[DFT (LDA)] MgTiF6 (magnesium titanium fluoride) in #225: calculated bandgap energy = 4.6 eV